DFT results

When MgCuP (space group P6̄2m) is calculated with PET-OMAD-S (machine-learned potential), the isotropic shear modulus μ (Hill approximation) is 57.18 GPa, the Hill-averaged Young's modulus is 143.7 GPa, the elastic stiffness c11 is 184.9 GPa, the elastic stiffness c12 is 57.49 GPa, the elastic stiffness c13 is 51.65 GPa and the elastic stiffness c33 is 195.7 GPa. When Sc₂PtO₂ (space group I4/mmm) is calculated with HSE06 (remark: doubtful), the DOS near E_F (about ±0.2 eV) is 0.063 states/eV per atom. When LaMnSi₃ (space group I4mm) is calculated with PBEsol, the K_0 is 114 GPa. When Cs₂Rb₂TlBr₅ (space group C2) is calculated with r2SCAN, the shear sound speed (polycrystalline) is 1.220 km s⁻¹ and the elastic Debye temperature θ_D is 115.3 K. We ran B3LYP+SOC on AlB₃Sb₄ (space group Cm) and found that its calculated E_g is 1.16 eV. We ran PET-MAD-S 1.6 (machine-learned potential) on Lu₆P₃TeSe₂ (space group C2/m) and found that its isotropic shear modulus μ (Hill approximation) is 50.31 GPa, its Hill-averaged Young's modulus is 126.4 GPa, its VRH Poisson's ratio is 0.256, its polycrystalline longitudinal sound velocity is 4.161 km s⁻¹, its shear sound speed (polycrystalline) is 2.383 km s⁻¹ and its elastic Debye temperature θ_D is 280.0 K. We ran BLYP on MgCdZn2Se4 (space group I-42m) and found that its electron effective mass m* is 0.11 m_e. When Ca₂N₂F (space group C2/c) (biaxial ε_∥ = -2%, (001) plane) is calculated with PET-OMat-S (machine-learned potential), the lowest optical phonon frequency at Γ (imaginary shown as negative) is 124.1 cm^-1.